[PBEsol] CGe4Si3 (#156), Mn_Si defect (site 1 of 3), x_Mn = 8.33%: density of states within about 0.4 eV of the Fermi energy = 0.164 states/eV per atom, spin polarisation near the Fermi level = 14.58 %, M_tot per cell = 3.436 μB, maximum site-projected spin moment = 3.082 μB
[LDA] body-centered cubic molybdenum, Cr_Mo defect, substitution level 1/32: density of states within about 0.4 eV of the Fermi energy = 0.675 states/eV per atom
[rev-vdW-DF2] boron phosphide (#194), freestanding sheet, 5 monolayers: mean distance to the closest neighbouring atom = 1.853 Å, vertical distance between the top and bottom atoms = 14.30 Å, average spacing between adjacent layers = 3.574 Å
[r2SCAN] AlAs3Ga2 (#9): heat of formation = -0.5 eV atom⁻¹
[SevenNet-l3i5 (machine-learned potential)] As3O12Pb2Sb (#149): elastic Debye temperature θD = 378.8 K
[r2SCAN] In2Na (#191), (10-11) face, film 11.1 angstroms in thickness (remark: doubtful: it includes the strain energy of another functional's geometry): surface formation energy = 0.4 J/m²
[LDA] rock-salt zirconium nitride (#225), (110) face, film 6.4 angstroms in thickness (remark: doubtful: it includes the strain energy of another functional's geometry): surface formation energy = 3.3 J/m²
[AM05] Au2Ti (#139), (001) face, film 16.9 angstroms in thickness: net spin moment = 0.1 μB per atom
[SevenNet-l3i5 (machine-learned potential)] Pb2S3Sn (#139), (110) face, film 8.9 angstroms in thickness: surface formation energy = 0.2 J/m²
[HSE06] Ge2CrMoTe6, sheet: net spin moment = 0.6 μB per atom
[LDA (VWN)] CrMoS4 (#187), As_S defect (next to 3 Cr), x_As = 25% (remark: doubtful: the moment doesn't fit the electron count, so bands are partly filled on this k-mesh): M_tot per cell = 0.890 μB, maximum site-projected spin moment = 0.809 μB
[HSE06+D3(BJ)] S3Sb4Se3 (#6), freestanding sheet, 1 ML (remark: doubtful): electron affinity χ = 4.3 eV
[PET-MAD-S 1.6 (machine-learned potential)] rock-salt LaS (Fm-3m), (001) surface, 14.5 Å film: surface formation energy = 0.6 J/m²
[PBE] HfO8TiV2 (#71): average distance from Hf to its 6 nearest neighbors = 2.070 Å
[PBE+D3(BJ)] BrCl3I2Ti2 (#6): net spin moment = 0.0 μB per atom
[PBEsol] lithium indium oxide (#141), (100) face, film 4.3 angstroms in thickness: mean distance to the closest neighbouring atom = 2.131 Å, film thickness measured between the outermost atomic centers = 2.353 Å, separation of the closest pair of atoms = 2.121 Å
[PBE+D3(BJ)] Al2GaP3 (#44), (010) face, film 5.8 angstroms in thickness: E_vac − E_VBM = 5.5 eV
[HSE06] InSbTe3, freestanding sheet (remark: doubtful: the step to a band edge, which was taken from another method's bands, may not hold here): calculated E_gap = 0.0 eV
[PBE] O6ReW (#123), F_O defect (next to 2 Re), substitution level 1/24 (remark: doubtful): substitution energy E_sub = -1.1 eV
[PBE] Hf2ZrSeS5, neutral Hf-on-Zr antisite in a sheet, 36-atom cell, from the pure elements (remark: doubtful: it includes the strain energy of another functional's geometry): E_f = -0.2 eV
[PBEsol] Al2LiRh (#225), (110) face, film 6.4 angstroms in thickness: mean distance to the closest neighbouring atom = 2.542 Å, film thickness measured between the outermost atomic centers = 5.345 Å, separation of the closest pair of atoms = 2.496 Å
[PBEsol] CrF6Rb2 (#225): net spin moment = 0.2 μB per atom
[PBE] lanthanum yttrium oxide (#156), V_O[0] defect (4-fold site), 30 atoms per supercell: calculated largest eigenvalue gap in the neighborhood of the Fermi level = 3.179 eV, calculated E_LUMO − E_HOMO = 0.553 eV
[PBE] cubic Hf3N4 (I-43d), O substituting for N, 1 in 16: substitution energy E_sub = -1.8 eV